Computed values

Formula; Symmetry; Case; Method; Result
Ca4LaO5 (calcium lanthanum oxide); I4/m; (001) surface plane; r2SCAN meta-GGA; surface energy 0.62 J/m²
RbPd2As2 (rubidium palladium arsenide); I4/mmm; -; r2SCAN meta-GGA; average volume per atom 24.2 Å^3/atom